Simulation summary

DFT (r2SCAN) gives tetragonal AlCu2LaMg [I-4m2, no. 119] a reflectance at 450 nm of 52 %, a reflectance at 550 nm of 61 %, a reflectance at 633 nm of 61 % and a reflectance at 650 nm of 60 %.